{"compound": "aqueous [Ti(C8H5O4)(OH)3(H2O)2] complex", "system": "distorted octahedral, singlet, ligand bound by 1 carboxyl O, protonated at carboxyl O; ligand, in any protonation state: phthalate", "method": "B3LYP-D4/C-PCM with no outer waters", "O–H bond length for the most positively charged H [Å]": 0.970, "zero-point energy [kJ mol⁻¹]": 544.9, "co-ordination number of the titanium centre": 6}
{"compound": "aqueous [Cu(NO2)(H2O)3]", "system": "roughly tetrahedral, singlet, ligand bound by 1 N; ligand, in any protonation state: nitrite", "method": "B3LYP-D4/C-PCM with no outer waters", "O–H bond length for the most positively charged H [Å]": 0.971, "zero-point energy [kJ mol⁻¹]": 215.9, "co-ordination number of the copper centre": 4}
{"compound": "C2H5NO2 in water", "system": "singlet, protonated at O on N and amide N; ligand, in any protonation state: acetohydroxamate", "method": "B3LYP-D4/C-PCM with no outer waters", "O–H bond length for the most positively charged H [Å]": 0.982, "zero-point energy [kJ mol⁻¹]": 201.1}
{"compound": "[Fe(NH3)3(OH)(H2O)]⁺(aq)", "system": "trigonal bipyramidal, quintet", "method": "B3LYP-D4/C-PCM with no outer waters", "O–H bond length for the most positively charged H [Å]": 0.970, "zero-point energy [kJ mol⁻¹]": 389.7, "co-ordination number of the iron centre": 5}
{"compound": "aqueous [AsO(OH)3] complex", "system": "tetrahedral, singlet", "method": "B3LYP-D4/C-PCM with no outer waters", "O–H bond length for the most positively charged H [Å]": 0.976, "zero-point energy [kJ mol⁻¹]": 114.4, "co-ordination number of the arsenic centre": 4}
{"compound": "[Hf(H3SiO4)(OH)5]²⁻ dissolved in water", "system": "octahedral, singlet, ligand bound by 1 O, protonated at O ×3; ligand, in any protonation state: silicate", "method": "B3LYP-D4/C-PCM with no outer waters", "O–H bond length for the most positively charged H [Å]": 0.968, "zero-point energy [kJ mol⁻¹]": 283.3, "co-ordination number of the hafnium centre": 6}
{"compound": "aqueous [Pb(NO3)(OH)(H2O)2] complex", "system": "roughly square pyramidal, singlet, ligand bound by 2 O; ligand, in any protonation state: nitrate", "method": "B3LYP-D4/C-PCM with no outer waters", "O–H bond length for the most positively charged H [Å]": 0.972, "zero-point energy [kJ mol⁻¹]": 192.3, "co-ordination number of the lead centre": 5}
{"compound": "aqueous [Cu(C6H6O7)(H2O)3] complex", "system": "octahedral, doublet, ligand bound by 1 alcohol OH and 2 carboxyl O, protonated at carboxyl O and coordinated alcohol O; ligand, in any protonation state: citrate", "method": "B3LYP-D4/C-PCM with no outer waters", "O–H bond length for the most positively charged H [Å]": 0.972, "zero-point energy [kJ mol⁻¹]": 534.7, "co-ordination number of the copper centre": 6}